Simulation summary

According to r²SCAN, Ge2SiC in Pmm2 ([010] axis strained uniaxially by +2%) has a lowest optical phonon frequency at Γ (imaginary shown as negative) of 140.9 1/cm. According to PBE, WCoGe in P-62m (spins alternating (0001) planes) has a D(E) averaged from about 0.4 eV below to about 0.4 eV above E_F of 1.131 states/eV per atom, a highest spin moment of any atom of 0.000 Bohr magnetons and a total energy with respect to the ferromagnetically initialised solution of 8.17 meV per Co atom. According to PBEsol, tetragonal perovskite barium titanate (-1% (001) biaxial strain) has a relative change in the (001) interplanar spacing of 1.347 %. According to SevenNet-0+D3(BJ) (machine-learned potential), TiSnS4 in P-3m1 (+1.6% biaxial strain in the (0001) plane, other dimensions held) has a ΔE vs. the undeformed cell of 5.161 meV/atom and a mean in-plane stress σ_∥ (positive = tensile) of 2.441 GPa. According to PBE, BaSrHfSnO6 in Pmmm ([010] axis strained uniaxially by -1.6%) has a ΔE vs. the undeformed cell of 2.650 meV/atom and an axial stress under uniaxial loading (tensile positive) of -3.696 GPa. At the PBEsol level, the lithium manganese vanadium fluoride LiMnVF6 in P42nm shows a D(E) averaged from about 0.4 eV below to about 0.4 eV above E_F of 0.449 states/eV per atom, a spin polarisation of the electronic states near the Fermi level of 100 % and a highest spin moment of any atom of 4.056 Bohr magnetons. According to PET-MAD-S 1.6 (machine-learned potential), ScGaAl2Sb4 in Cm (remark: without LO-TO splitting) has a highest Γ-point phonon frequency of 308 1/cm. According to SevenNet-l3i5 (machine-learned potential), ordered Hf0.75Zr0.25O2 in P-1 has a bulk modulus K of 170 GPa.